r²SCAN+rVV10 gives the etch step (*O)2Si(OH)2 + H2O(g) + NH3(g) → (*O)Si(OH)3 + *OH + NH3(g) (H2O breaking the Si-O back bond, with NH3 as the proton's relay; once the site has reacted with 1 H2O) on α-cristobalite SiO2(101) with 4.9 single silanols per nm² (1.63 nm² cell) (remark: not checked against measurements; a better way to the gas may need less) a desorption energy of the gaseous product of 0.77 eV.